Simulation summary

compound	space group	system	theory	result
tetragonal AuIr2Zr2	P4/mbm, No. 127	-	r²SCAN	electric field gradient (EFG) Vzz at iridium nuclei 13.4 ×10²¹ V/m²; asymmetry parameter of the electric field gradient at Ir 0.24
Y3Al5O12 (110) (Ia-3d)/TiPtSn (110) (F-43m) interface	-	-	r2SCAN+rVV10	interface dipole potential -1.15 eV
orthorhombic PdLi2F5	Cmcm, No. 63	-	r2SCAN shifted to the HSE06 gap	Abbe number Vd 4.9
tetragonal Al5Mn2Y	I4/mmm, No. 139	-	r2SCAN + SOC	μ_orb of Mn (spins ∥ c) 0.017 μB; manganese orbital moment m_orb for S ∥ a 0.014 μB
tetragonal Ga3Ru2Co	P4/mmm, No. 123	-	r2SCAN + SOC	anisotropy constant K 0.091 MJ/m³; magnetocrystalline anisotropy energy 0.044 meV per magnetic atom
tetragonal OsCoCsP2	I-4m2, No. 119	-	r²SCAN	electric field gradient (EFG) Vzz at osmium nuclei 18.0 ×10²¹ V/m²; asymmetry parameter of the electric field gradient at Os 0.00; abs(CQ) for Os 374 MHz; max. NQR freq. (Os) 187 MHz
monoclinic Li3NbO4 (lithium orthoniobate)	P2/c, No. 13	niobium vacancy, in the growth that favours it most	r2SCAN with HSE06 band edges	E_form (EF at midgap) 4.04 eV
tetragonal VTe4	P4/mcc, No. 124	-	r2SCAN + SOC	vanadium orbital moment m_orb for S ∥ a 0.033 μB; tellurium orbital moment m_orb for S ∥ a 0.011 μB